Calculated properties

SbBAs2 (space group P-3m1) / r2SCAN+rVV10 / volume 20 Å³ per atom
marcasite-type osmium diphosphide / GW (G₀W₀@PBE) / calculated smallest direct gap 1.126 eV
Ga2Al3P2As3 (space group Imm2), (100)-plane biaxial strain: -1% / PET-OMAD-S+D3(BJ) (machine-learned potential) / energy relative to the unstrained cell 2.008 meV/atom / mean in-plane stress, positive in tension -1.528 GPa
Si5GeN8 (space group Pm), (001)-plane biaxial strain: -1.5% / GFN1-xTB (tight binding) / mean electron mass 0.83 electron masses
Sr3AuVO6 (space group R-3c) / r2SCAN meta-GGA / largest spin moment on one atom 0.000 μB
Ba3Sn2 (space group P43212) / PBE+D3(BJ) / volume 40 Å³ per atom
Ru2FeSi (space group Fm-3m) / r2SCAN meta-GGA / net moment 1.0 μB per atom
Mo2Te3S, isolated sheet, +2.4% in-plane biaxial strain / Stillinger-Weber (force field) (remark: without LO-TO splitting) / top optical phonon 452 cm⁻¹